an isolated pair of neutral Ca and Sr atoms, lowest electronic state found by scalar-relativistic r2SCAN -> E$_{HOMO}$ at R = 3.25 Å -2.78 eV, E$_{HOMO}$ at R = 3.5 Å -2.56 eV, E$_{HOMO}$ at R = 3.75 Å -3.07 eV, E$_{HOMO}$ at R = 4 Å -3.13 eV
α-cristobalite SiO2(101) with 4.9 single silanols per nm², reaction O-InMe2* + H2O + H2O → O-InMe(OH)* + CH4 + H2O (co-reactant's ligand exchange; following O-H* + InMe3 → O-InMe2* + CH4; the grafted In is bonded to one O and one OH of the surface), 1.63 nm² cell by r2SCAN+rVV10 -> zero-point correction to E$_{a}$ from the adsorbed state -0.17 eV, ZPE contribution to the saddle-point energy relative to the separated reactants 0.06 eV, zero-point correction to the co-adsorption energy of both molecules before reaction 0.23 eV, ZPE contribution to the overall reaction energy, with reactants and products both at infinite separation 0.02 eV
amorphous Si$_{3}$N$_{4}$ with 4.3 NH$_{2}$ and 4.3 NH per 100 Å² of surface, reaction N-H* + Hf(MeCp)2Me(OMe) → N-Hf(MeCp)2Me* + MeOH (Hf(MeCp)2Me(OMe) = methoxo(methyl)bis(methylcyclopentadienyl)hafnium) at a full inhibitor layer of acetic acid (bound by AcOH + NH2* → C2H3O2* + NH3; 4.3 per nm²), lateral cell area: 1.16 nm² by optB88-vdW//r2SCAN+rVV10 (remark: not checked against measurements; a spectator ligand has slipped on or left its metal; its edge-sharing tetrahedra may be unusually reactive; one patch of a glass that a learned potential made; the slab has a lower form) -> E$_{TS}$ relative to the separated reactants 1.32 eV, activation energy from the adsorbed state 2.43 eV, inhibitor-induced shift in transition-state energy (inhibited minus uninhibited surface, each at its best site) 1.55 eV, reaction energy to the adsorbed products, relative to the separated reactants 0.91 eV, energy of the separated products relative to the separated reactants 1.75 eV
polar orthorhombic ZrO$_{2}$, Ni at the Zr position (Ni$_\text{Zr}$) by r2SCAN with HSE06 band edges (remark: less sure for a partly filled d or f shell; a charge may not be stable; the host's gap may be too narrow; this method missed its lab check) -> transition level ε(+/2+) measured from the VBM 1.07 eV, transition level ε(+/2+) measured down from the CBM 4.43 eV, transition level ε(0/+) measured from the VBM 1.07 eV, transition level ε(0/+) measured down from the CBM 4.43 eV
free-standing Hf$_{0.5}$Zr$_{0.5}$O$_{2}$ slab (parent phase: monoclinic P21/c, orientation: (110), cation layers: 8), ordered in alternate Hf and Zr planes, 1×2 simulation cell, zero adsorbate coverage by PBEsol on r2SCAN+rVV10 geometries (remark: not checked against measurements) -> surface energy σ (mean of both faces) 1.45 J m-2, E − E(bulk monoclinic P21/c) 431.8 meV per cation, bulk energy of the parent phase with respect to monoclinic P21/c bulk 0.1 meV per cation, magnitude of the vacuum potential step across the slab 0.04 eV
N-covered Cu(111) surface (atomic N adlayer), simulation cell of 0.9 nm² in the surface plane by optB88-vdW//rev-vdW-DF2 (remark: the surface itself rearranges) -> integral formation energy per adsorbate at 4.4 nm⁻², referred to gaseous N$_{2}$ 0.95 eV, integral formation energy per adsorbate at 6.7 nm⁻², referred to gaseous N$_{2}$ 0.97 eV
4H-SiC (space group #186), interstitial Ti atom (Ti$_\text{i}$), 4H polytype, charge +1, spin 3/2, about C3v symmetry, nucleus: Ti with 6 C at 2.12 to 2.34 Å and 6 Si at 2.22 to 2.47 Å, part of the defect and with the most spin by r2SCAN on HSE06 geometries (remark: not checked against measurements) -> ⁴⁷Ti quadrupolar coupling constant 8.08 MHz
rutile TiO2 with 1 Si for Ti in 8 formula units, (110) film clamped to the lattice of IrO2, space group Cm, the ideal rutile cell's axes a ≤ b by DFT (PBEsol) (remark: not checked against measurements; for one orientation of the dopants; undoped rutile TiO2 comes out much too soft; includes local shifts around the defects) -> average Ti polar off-centering along a 0.026 Å, mean polar displacement Δ_Ti along b 0.026 Å, site-averaged Ti polar displacement δ$_{c}$ 0.235 Å